DFT results

Ca3Ga2O6 (#14) by DFT-r2SCAN => compression modulus 86 GPa